Computed values

With r2SCAN, we obtain for monoclinic Ti$_2$NpO$_6$ (C2/m, monoclinic) an electron density-of-states effective mass of 9.4 m_e, a conduction band effective density of states N$_c$ at room temperature of 7.2e+20 cm⁻³, an E(next same-spin CB) − E(lowest CB) of 0.01 eV, a hole effective mass m$_h$* of 37 m_e, a hole DOS mass m$_{dh}$ of 16 m_e and a N$_v$ at room temperature of 1.6e+21 cm⁻³.
Calculations on tetragonal Cu$_2$EuSrSe$_2$F$_2$ (P4mm, tetragonal) with r2SCAN yield an electron density-of-states effective mass of 0.18 m_e, a conduction band effective density of states N$_c$ at room temperature of 1.9e+18 cm⁻³, an E(next same-spin CB) − E(lowest CB) of 0.60 eV, an energy separation to the opposite-spin conduction band minimum of 0.18 eV, a hole DOS mass m$_{dh}$ of 29 m_e and a N$_v$ at room temperature of 3.9e+21 cm⁻³.
Calculations on monoclinic UGaNaO$_5$ (C2/c, monoclinic) with r2SCAN yield an electron density-of-states effective mass of 47 m_e, a conduction band effective density of states N$_c$ at room temperature of 8.1e+21 cm⁻³, an energy difference between the first and second conduction bands of 0.00 eV, a hole effective mass m$_h$* of 2.4 m_e, a hole DOS mass m$_{dh}$ of 2.6 m_e and a N$_v$ at room temperature of 1.1e+20 cm⁻³.
Calculations on Cs2GeSe3 (C2/m) with r2SCAN+rVV10 yield an electron density-of-states effective mass of 1.8 m_e, a conduction band effective density of states N$_c$ at room temperature of 6.2e+19 cm⁻³, an energy difference between the first and second conduction bands of 0.42 eV, a hole effective mass m$_h$* of 2.1 m_e, a hole DOS mass m$_{dh}$ of 2.2 m_e and a N$_v$ at room temperature of 8e+19 cm⁻³.
With r2SCAN, we obtain for cubic U$_3$BaRb$_4$O$_{12}$ (Im$\bar{3}$m, cubic) an electron density-of-states effective mass of 23 m_e, a conduction band effective density of states N$_c$ at room temperature of 2.7e+21 cm⁻³, an energy difference between the first and second conduction bands of 0.00 eV, a hole effective mass m$_h$* of 2.0 m_e, a hole DOS mass m$_{dh}$ of 5.1 m_e and a N$_v$ at room temperature of 2.9e+20 cm⁻³.
With r2SCAN+rVV10, we obtain for C14H13N3OS (P-1) an electron density-of-states effective mass of 4.2 m_e, a conduction band effective density of states N$_c$ at room temperature of 2.1e+20 cm⁻³, an energy difference between the first and second conduction bands of 0.29 eV, a hole effective mass m$_h$* of 31 m_e, a hole DOS mass m$_{dh}$ of 14 m_e and a N$_v$ at room temperature of 1.3e+21 cm⁻³.
Calculations on RbNaCdTe2 (I-4m2) with r2SCAN+rVV10 yield an electron density-of-states effective mass of 0.19 m_e, a conduction band effective density of states N$_c$ at room temperature of 2.1e+18 cm⁻³, an energy difference between the first and second conduction bands of 1.44 eV, a hole effective mass m$_h$* of 0.64 m_e, a hole DOS mass m$_{dh}$ of 2.3 m_e and a N$_v$ at room temperature of 8.7e+19 cm⁻³.
Calculations on K2Ag2PuS4 (C2/m) with r2SCAN yield an electron density-of-states effective mass of 8.5 m_e, a conduction band effective density of states N$_c$ at room temperature of 6.2e+20 cm⁻³, an E(next same-spin CB) − E(lowest CB) of 0.10 eV, a hole effective mass m$_h$* of 1.9 m_e, a hole DOS mass m$_{dh}$ of 4.8 m_e and a N$_v$ at room temperature of 2.6e+20 cm⁻³.
With r2SCAN+U+rVV10, we obtain for triclinic (H$_3$O)FeMo$_2$O$_8$·2H$_2$O (P1, triclinic) an electron density-of-states effective mass of 26 m_e, a conduction band effective density of states N$_c$ at room temperature of 3.4e+21 cm⁻³, an E(next same-spin CB) − E(lowest CB) of 0.04 eV, a hole effective mass m$_h$* of 14 m_e, a hole DOS mass m$_{dh}$ of 7.9 m_e and a N$_v$ at room temperature of 5.5e+20 cm⁻³.
With r2SCAN, we obtain for rhombohedral Pu$_3$AgRb$_2$O$_{12}$ (R$\bar{3}$m, rhombohedral) an electron density-of-states effective mass of 3.5 m_e, a conduction band effective density of states N$_c$ at room temperature of 1.6e+20 cm⁻³, an E(next same-spin CB) − E(lowest CB) of 0.18 eV, an energy separation to the opposite-spin conduction band minimum of 0.03 eV, a hole effective mass m$_h$* of 14 m_e and a hole DOS mass m$_{dh}$ of 15 m_e.
With r2SCAN+U, we obtain for monoclinic Ti$_2$NaCl$_6$ (C2/m, monoclinic) an electron density-of-states effective mass of 5.5 m_e, a conduction band effective density of states N$_c$ at room temperature of 3.3e+20 cm⁻³, an E(next same-spin CB) − E(lowest CB) of 0.69 eV, an energy separation to the opposite-spin conduction band minimum of 1.54 eV, a hole effective mass m$_h$* of 6.1 m_e and a hole DOS mass m$_{dh}$ of 10 m_e.
Calculations on monoclinic Ti$_2$ZnPbO$_6$ (C2/c, monoclinic) with r2SCAN yield an electron density-of-states effective mass of 4.1 m_e, a conduction band effective density of states N$_c$ at room temperature of 2.1e+20 cm⁻³, an energy difference between the first and second conduction bands of 0.19 eV, a hole effective mass m$_h$* of 6.7 m_e, a hole DOS mass m$_{dh}$ of 5.7 m_e and a N$_v$ at room temperature of 3.4e+20 cm⁻³.